First-principles data

Compound, Space group, System, Method, Remark, Result
amorphous Al2O3 film on amorphous InGaZnO4, -, O atom (bonded to 1 H at 1.00 Å and 3 Ga at 1.95 to 2.12 Å; bonded to the added H; 4.1 Å into the amorphous InGaZnO4 from the interface) at N on O's site with added H (charge +6; 3.7 Å into the amorphous InGaZnO4 from the interface) in a stack, PBEsol ΔSCF on HSE06 geometries, atoms' shifts narrowly missed their lab check; one small model of the interface; includes a wider rearrangement of the stack; an unsure alignment; atoms move off their sites, ΔE_B(O 1s) referenced to the average line position inside the a-InGaZnO4 layer without the defect 3.17 eV; initial-state contribution to the O 1s core-level shift relative to the mean line position inside defect-free amorphous InGaZnO4 2.44 eV; screening contribution to the O 1s binding-energy shift with respect to the average inside the a-InGaZnO4 without the defect 0.73 eV
β-Ga2O3(001) capped with amorphous SiO2, -, O atom (bonded to 3 Ga at 1.84 to 1.96 Å; 5.1 Å into the β-Ga2O3 from the interface) in a stack, HSE06 ΔSCF, atoms' shifts narrowly missed their lab check; one small model of the interface, O 1s core-level shift relative to the mean binding energy inside the β-Ga2O3 0.00 eV
bixbyite In2O3, Ia-3, "Ti on In's site next to interstitial O, charge +1, on the In site with 6 O at 2.13 to 2.23 Å, atom: O with 1 O at 1.47 Å, 1 Ti at 1.98 Å and 1 In at 2.18 Å, part of the defect", PBEsol ΔSCF on r²SCAN geometries, such values missed their lab check, O 1s core-level binding energy shift from the defect-free crystal 2.46 eV
a-InZnO (In:Zn = 1:5), -, "O atom (neighbours Zn at 1.91 Å (which has 4 O), Zn at 1.92 Å (4 O), Zn at 1.95 Å (4 O), Zn at 2.49 Å (5 O); 2.72 Å from the defect) at interstitial H (charge -1; as H on metal; nearest metals Zn at 1.6 Å, Zn at 1.9 Å, Zn at 2.1 Å, Zn at 3.0 Å and Zn at 3.1 Å)", r²SCAN ΔSCF, "not checked against measurements; a learned potential made the glass; usually not the lowest form at this charge; without the cell's charged background, about 0.2 eV higher per unit of positive charge", oxygen 1s core-level binding energy minus its mean value in the film without defects -0.64 eV
cuprite dicopper oxide, -, "O-site vacancy next to Zn substituting for Cu, charge +1, atom: O with 3 Cu at 1.86 to 1.87 Å and 1 Zn at 1.93 Å, 1.9 Å from the defect", PBEsol ΔSCF on r²SCAN geometries, "such values missed their lab check; less sure, as charge may have moved towards the hole", O 1s core-level binding energy shift from the defect-free crystal 0.37 eV
hexagonal La2O3, P-3m1, "Si on La's site next to Sr on La's site, charge -2, atom: O with 1 Si at 1.71 Å, 2 La at 2.50 to 2.57 Å and 1 Sr at 2.75 Å, 1.7 Å from the defect", r²SCAN ΔSCF, such values missed their lab check, "ΔE_B(O 1s) relative to the same site in the perfect lattice 0.49 eV; O 1s core-level shift with respect to the site-averaged pristine bulk value 0.62 eV; O 1s BE shift due to initial-state effects, relative to the same lattice site in the pristine bulk 0.21 eV; final-state term of the O 1s CLS (referenced to the equivalent site in the defect-free bulk) 0.28 eV"
amorphous oxide with a metal composition of In:Ga:Zn = 2:1:2, -, "O atom (neighbours Ga at 1.83 Å (which has 4 O), Zn at 1.91 Å (4 O), Zn at 1.97 Å (4 O); 3.27 Å from the defect) at an O vacancy holding one H (charge +1; as H on metal; the missing O was bonded to 1 In, 1 Ga and 1 Zn; nearest metals Ga at 1.7 Å, In at 2.3 Å, Zn at 2.4 Å, In at 3.3 Å and Zn at 3.3 Å)", HSE06 ΔSCF on r²SCAN geometries, "not checked against measurements; a learned potential made the glass; without the cell's charged background, about 0.2 eV higher per unit of positive charge", oxygen 1s core-level binding energy minus its mean value in the film without defects -0.11 eV
amorphous In-Ga-Zn oxide (In:Ga:Zn = 2:3:1), -, "O atom (neighbours Ga at 1.87 Å (which has 4 O), Ga at 1.88 Å (4 O), Ga at 1.92 Å (4 O); 2.9 Å from the defect) at an O vacancy (charge 0; the missing O was bonded to 1 In and 2 Ga; nearest metals Ga at 1.6 Å, In at 1.7 Å, Ga at 2.8 Å, Ga at 3.2 Å and Ga at 3.6 Å)", LAK ΔSCF on r²SCAN geometries, not checked against measurements; a learned potential made the glass; includes a lasting rearrangement of the glass, oxygen 1s core-level binding energy minus its mean value in the film without defects 1.27 eV
"Mo(110), with half a layer of O in threefold hollows (2×1)", -, "O atom (bonded to C) of intact adsorbed tricarbonyl(1,3-cyclohexadiene)ruthenium, coverage 0.89 per nm²", r²SCAN ΔSCF on r²SCAN+rVV10 geometries, not checked against measurements; a bond of the surface opens, "core-level O 1s binding-energy shift (relative to O bonded to C in gaseous Ru(chd)(CO)3, after adding the adsorbate-free surface's work function) -1.36 eV; initial-state part of the O 1s shift (relative to O bonded to C in gaseous Ru(chd)(CO)3, after adding the adsorbate-free surface's work function) 0.74 eV"
"amino-functionalized (001) facet of monoclinic-phase HfO2, carrying 3.8 NH2 bridges and 3.8 OH bridges per nm²", -, "O atom (in C7H5CoO2; bonded to C, and to 2 Hf of the surface) of reacted CoCp(CO)2 (turned into C7H7CoNO2 (with NH2 from the slab, on Hf)), coverage 0.95 per nm²", HSE06 ΔSCF on r²SCAN+rVV10 geometries, "not checked against measurements; the surface is metastable, as it has a lower form; other products may be lower; less sure, as electrons probably drifted into a level that the hole pulls down", core-level O 1s binding-energy shift (relative to O bonded to C in gaseous CoCp(CO)2) -2.76 eV
1L WS2 covered by amorphous HfO2, -, O atom (bonded to 2 Hf at 1.91 to 1.97 Å with an angle of 122°; 2.3 Å from the defect's centre; 1.2 Å into the amorphous HfO2 from the interface) at an O vacancy (charge +2; 3.2 Å into the amorphous HfO2 from the interface) in a stack, PBEsol ΔSCF on HSE06+D3(BJ) geometries, atoms' shifts narrowly missed their lab check; one small model of the interface, "defect-induced shift in the O 1s binding energy of the same atom 0.89 eV; O 1s binding-energy shift excluding final-state screening, vs. the same atom with no defect 0.83 eV; final-state relaxation contribution to the O 1s BE shift vs. the same atom with no defect 0.06 eV"
a-InZnO (In:Zn = 5:1), -, "O atom (neighbours In at 2.16 Å (which has 5 O), In at 2.21 Å (6 O), In at 2.27 Å (6 O), In at 2.29 Å (6 O)), defect-free, quenched sample 4", HSE06 ΔSCF on r²SCAN geometries, not checked against measurements; a learned potential made the glass, oxygen 1s core-level binding energy minus its mean value in the film without defects 0.03 eV
bixbyite yttrium(III) oxide, -, "O-site vacancy next to Al substituting for Y, charge +2, on the Y site with 6 O at 2.25 to 2.33 Å, atom: O with 1 Al at 1.85 Å and 3 Y at 2.30 to 2.62 Å, 1.9 Å from the defect", PBEsol ΔSCF on r²SCAN geometries, such values missed their lab check, O 1s core-level binding energy shift from the defect-free crystal 1.03 eV
cation-terminated In0.5Ga0.5As(001)/Al2O3 heterostructure, -, O atom (bonded to 2 Al at 1.71 to 2.11 Å and 1 Ga at 1.88 Å; 1.4 Å from the defect's centre; 0.8 Å into the amorphous Al2O3 from the interface) at an O vacancy (charge 0; at the interface) in a stack, r²SCAN ΔSCF on HSE06 geometries, atoms' shifts narrowly missed their lab check; one small model of the interface; the alloy is an ordered stand-in; includes a wider rearrangement of the stack; its carriers may lie in a trap of the stack's own; atoms move off their sites, ΔE_B(O 1s) referenced to the average line position inside the a-Al2O3 layer without the defect -1.04 eV
amorphous oxide with a metal composition of In:Ga:Zn = 5:1:3, -, "O atom (of a hydroxyl; neighbours Zn at 1.98 Å (which has 4 O), In at 2.23 Å (6 O); H at 0.980 Å; 0.98 Å from the defect) at interstitial H (charge -1; as a hydroxyl; nearest metals Zn at 2.4 Å, Zn at 2.5 Å, In at 2.7 Å, In at 3.0 Å and Zn at 3.1 Å)", r²SCAN ΔSCF, "a learned potential made the glass; it may ionize in a larger cell; metals trap two of the electrons, and in HSE06 such forms are almost never as stable as charge +1; without the cell's charged background, about 0.2 eV higher per unit of positive charge", oxygen 1s core-level binding energy minus its mean value in the film without defects 0.56 eV
amorphous oxide with a metal composition of In:Ga:Zn = 1:1:4, -, "O atom (neighbours Ga at 1.87 Å (which has 4 O), Zn at 1.94 Å (4 O), In at 2.13 Å (5 O); 2.86 Å from the defect) at an O vacancy (charge +2; the missing O was bonded to 1 In and 2 Zn; nearest metals Zn at 1.9 Å, Zn at 2.2 Å, Zn at 2.6 Å, In at 3.0 Å and In at 3.4 Å)", HSE06 ΔSCF on r²SCAN geometries, "not checked against measurements; a learned potential made the glass; without the cell's charged background, about 0.2 eV higher per unit of positive charge", oxygen 1s core-level binding energy minus its mean value in the film without defects -0.28 eV